DFT results

HSE06 hybrid DFT gives B-type Y2O3 a calculated smallest direct gap of 5.82 eV and a calculated fundamental gap including spin–orbit effects of 5.60 eV. When Y2O3 (Ia-3) is measured, the band gap is 5.8 eV.
HSE06 hybrid DFT gives Na2LiRhH6 (space group P-3m1) a calculated smallest direct gap of 4.21 eV and a calculated fundamental gap including spin–orbit effects of 3.90 eV.
HSE06 hybrid DFT gives AcZnIO6 (space group P312) a calculated smallest direct gap of 4.12 eV, a calculated fundamental gap including spin–orbit effects of 4.02 eV and a calculated minimum vertical band gap in the presence of SOC of 4.08 eV.
HSE06 hybrid DFT predicts that KBiO2 (space group C2/c) has a calculated smallest direct gap of 2.72 eV, a calculated fundamental gap including spin–orbit effects of 2.69 eV and a calculated minimum vertical band gap in the presence of SOC of 2.69 eV.
HSE06 hybrid DFT gives Na3AlB4O9 (space group P2_1/m) a calculated smallest direct gap of 6.77 eV and a calculated fundamental gap including spin–orbit effects of 6.77 eV.
r2SCAN meta-GGA predicts that CuAu3F9 (space group C222_1) has a calculated smallest direct gap of 0.69 eV and a calculated fundamental gap including spin–orbit effects of 0.69 eV.
r2SCAN meta-GGA predicts that K3AgHf3S8 (space group R-3m) has a calculated smallest direct gap of 0.45 eV and a calculated fundamental gap including spin–orbit effects of 0.36 eV.
HSE06 hybrid DFT gives Be2Cm2GeO7 (space group P-42_1m) a calculated smallest direct gap of 5.45 eV and a calculated fundamental gap including spin–orbit effects of 4.72 eV.